Simulation summary

We ran PBE0 on a defect pair of hafnium-site lanthanum and hafnium-site silicon in hafnia (#29) (remark: some electrons of La_Hf–Si_Hf(-3) may be the host's own) and found that its complex binding energy for La_Hf (q = -1) + Si_Hf (q = -2) → (La_Hf-Si_Hf) (q = -3) (positive means attraction) is 0.11 eV.
When a randomly mixed alloy of Pb0.633Cr0.367Te (#225) is calculated with r²SCAN+rVV10, the atomic volume is 30.1 Å³ per atom.
We ran r²SCAN with HSE06 band edges on Cr on Mg's site in brannerite-type MgV2O6 (C2/m) (remark: further charges may be stable) and found that its PL FWHM (300 K, electron capture, initial charge +4) is 0.54 eV.
We ran HSE06 hybrid DFT on the MoMg3N4 (010) surface (#31) (outermost layer Mg2N2, subsurface MgMoN, from the bulk band edges) and found that its EA is 1.33 eV.
When sulfur-site bromine in palladium thiophosphate (#164) (2d position, fractional coordinates 1/3, 2/3, 0.6, growth conditions that best promote this defect) is calculated with r²SCAN+rVV10 with HSE06 band edges (remark: further charges may be stable), the energy of formation for net charge +1 with the electron chemical potential at the VBM is -0.03 eV, the energy of formation for net charge 0 with the electron chemical potential at the VBM is 1.88 eV and the energy of formation for net charge -1 with the electron chemical potential at the VBM is 3.73 eV.
We ran r2SCAN meta-GGA on full-Heusler AlFeCo2 and found that its magnetic moment per atom is 1.25 Bohr magnetons per atom. In experiments on it, the saturation moment per atom is 1.23 μB (L2_1).
When the Sn3Eu5H (001) surface (#140) (outermost layer 2 Eu, subsurface SnH) is calculated with r2SCAN meta-GGA, the electron work function is 2.73 eV.
When the In3PtPd2Zr3 (10-10) surface (#189) (outermost layer ZrPtIn, subsurface In) is calculated with r2SCAN meta-GGA, the electron work function is 4.21 eV.
When Fe in dilute solid solution in V2La3N6 (#139) is calculated with r2SCAN meta-GGA (remark: it replaces V; with a chemical potential of -2.29 eV for the replaced atom), the solution enthalpy referenced to the pure solute element is 0.42 eV.
When the zirconium orthosilicate (101) surface (#141) (outermost layer Zr, subsurface 2 O, from the bulk band edges) is calculated with HSE06 hybrid DFT, the ionization potential (IP) is 7.02 eV.
We ran HSE06 hybrid DFT on oxygen-site nitrogen in YSO (#14) (Wyckoff 4e, x = 0.29, y = 0.07, z = 0.34) and found that its (3+/2+) triple donor level above the valence band is 1.47 eV, its (3+/2+) triple donor level below the conduction band is 5.05 eV, its (0/-) acceptor level above the valence band is 2.12 eV and its (0/-) acceptor level below the conduction band is 4.40 eV.
When NiLaCaSi (#160) is calculated with r²SCAN+rVV10, the exfoliation energy normalised by in-plane area is 60.7 meV Å⁻², the E_exf is 214 meV atom⁻¹, the Fermi-level DOS of the isolated layer is 0.66 per eV per atom, the work function of the layer is 3.16 eV and the net magnetic moment of the monolayer is 1.01 μB per formula unit.